{"compound": "BaZnSi", "space_group": "P63/mmc", "system": "(10-13) surface", "method": "GGA-PBE", "surface energy [J/m²]": 0.72}
{"compound": "(0001) SrCu4As2 surface", "space_group": "R-3m", "method": "GGA-PBE", "surface energy [J/m²]": 0.76}
{"compound": "(1 0 0) tetragonal KN3 surface", "space_group": "I4/mcm", "method": "r²SCAN+rVV10", "surface energy [J/m²]": 0.35}
{"compound": "(0 0 1) Ti2Nb2CuZn surface", "space_group": "P4mm", "method": "r²SCAN", "surface energy [J/m²]": 1.75}
{"compound": "(0 1 0) LaTc4Si2 surface", "space_group": "Cmmm", "system": "alternative termination", "method": "GGA-PBE", "surface energy [J/m²]": 1.55}
{"compound": "(2 1 0) CsCl-type YIn surface", "method": "r²SCAN", "surface energy [J/m²]": 1.08}